We ran DFT-HSE06 on Bi₂FeNb₆ [P6̄2m] (-4.5% (112̄0) biaxial strain) and found that its calculated band gap E_g is 0.00 eV.
When ordered SiS₀.₅Se₁.₅ [C2/m] (C2/m-ordered, unlike-pair fraction 0%) is calculated with HSE06+D3, the calculated band gap E_g is 3.14 eV.